[transition-state theory on rev-vdW-DF2//r²SCAN+rVV10 (no better than guessing on published processes)] bare Ru(0001) versus amorphous Si3N4 with 4.3 NH2 and 4.3 NH per nm², initial uptake of bis(2,4-dimethylpentadienyl)ruthenium after the inhibitor acetylacetone (enol) (100 Pa; a layer with a one-molecule gap in each cell wherever it stays), precursor at 10 Pa (remark: this method missed its lab check on sticking probabilities; first steps on ideal surfaces, not a film's selectivity; one patch of a glass that a learned potential made; the slab has a lower form; this approach missed its lab check on selectivity; uptake on Ru(0001) may be too high): log10 of the uptake rate on Ru(0001) over that on Si3N4 (150 °C) = 9.6, log10 of the uptake rate on Ru(0001) over that on Si3N4 (250 °C) = 6.3, log10 of the uptake rate on Ru(0001) over that on Si3N4 (350 °C) = 4.8